Calculated properties

| Compound | Symmetry | Case | Method | Result |
|---|---|---|---|---|
| NbSnS3Se | P3m1 | Bi substituting for Sn (next to 6 S), 1 in 6 | r2SCAN+D3(BJ) | density of states within about 0.4 eV of the Fermi level 0.409 states/eV per atom |
| tetragonal LaRhSiN | P4/nmm | point defect V_La^{0}, 32 atoms/cell | HISS | density of states within about 0.4 eV of the Fermi level 0.250 states/eV per atom |
| tetragonal MoRh6Sn | P4/mmm | - | HSE | density of states within about 0.4 eV of the Fermi level 0.431 states/eV per atom |
| tetragonal Ru2CoCu2Al5 | P4mm | point defect Al_Ru^{0} (next to 8 Al, 1 Co and 5 Ru), 40 atoms/cell | WC | density of states within about 0.4 eV of the Fermi level 0.299 states/eV per atom; spin polarisation near the Fermi level 0.91 %; net spin moment of the cell 1.661 μB; largest spin moment on one atom 0.506 μB |
| triclinic AuCuSn2 | P1 | point defect Ga_Sn (site 3 of 6), 1 of 12 replaced | HSE | density of states within about 0.4 eV of the Fermi level 0.307 states/eV per atom |
| TiV3O8 | Immm | - | r2SCAN-L | density of states within about 0.4 eV of the Fermi level 0.477 states/eV per atom; spin polarisation near the Fermi level 97.76 %; largest spin moment on one atom 1.045 μB |
| Sn5Ge7 | P3 | Al substituting for Sn (next to 1 Ge and 3 Sn), 1 in 15 | r²SCAN | density of states within about 0.4 eV of the Fermi level 0.123 states/eV per atom |
| Na2FeBr4 | Cmmm | Se substituting for Br (4-fold site), 1 in 16 | GGA-PBEsol | density of states within about 0.4 eV of the Fermi level 0.330 states/eV per atom; spin polarisation near the Fermi level -82.54 %; net spin moment of the cell 17 μB; largest spin moment on one atom 3.646 μB |